According to PET-OMAD-S (machine-learned potential), Hf2ZrGeSi2N8 (space group C2) ([010] axis strained uniaxially by -1%) has an atomic volume of 12 Å3/atom.
At the r2SCAN meta-GGA level, CaMg2Bi2 (space group P-3m1) (-0.5% uniaxial strain along [1-100]) shows a lowest Γ-point phonon frequency excluding acoustic modes (imaginary reported as negative) of 58.78 cm^-1.
At the PET-OMAD-S (machine-learned potential) level, half-Heusler ZrCoBi ([110] axis strained uniaxially by +1.5%) shows a strain energy per atom of 2.120 meV/atom and an axial stress under uniaxial loading (tensile positive) of 2.301 GPa.
At the LDA (VWN) level, a 2D form of TiSeTe (at the lattice parameters of HfSeTe) shows an average DOS within approximately ±0.2 eV of the Fermi level of 0.269 states/eV per atom.
At the PBE+D3(BJ) level, Bi2Te2Se (space group R3m) ([1-100] axis strained uniaxially by -1.6%) shows a ⟨ε⊥⟩ of 0.545 %.
At the DFT (PBEsol) level, 1T-TiTe2 shows a lowest Γ-point phonon frequency excluding acoustic modes (imaginary reported as negative) of 100.4 cm^-1.
According to DFT (PBE), VGe3 (space group Pm-3n) has an E_form of 0.2 eV/atom.
According to rev-vdW-DF2, tetragonal PbTiO3 (space group P4mm) has a directionally averaged hole effective mass (harmonic mean) of 0.493 m₀.
According to HSE06@PBE, ordered Mg0.5Zn0.5HfO3 (space group R3) (-1.6% (0001) biaxial strain) has a calculated minimum direct band gap of 6.652 eV.
According to DFT (PBE), ordered W0.5Mo0.5O3 (space group P4/mmm) (remark: doubtful) has an average DOS within approximately ±0.2 eV of the Fermi level of 0.113 states/eV per atom.
At the PBE0@PBE level, Ba2PbAs2 (space group Cmc21) shows a calculated minimum direct band gap of 1.478 eV.
At the r2SCAN meta-GGA level, ordered W0.5Mo0.5SeTe (space group P-6m2) shows a calculated minimum direct band gap of 0.816 eV.